DFT results

Within DSH, ordered Mg0.6Zn0.4O (C2/m) (-1.5% biaxial strain in the (010) plane) is found to have a calculated electronic band gap of 6.26 eV.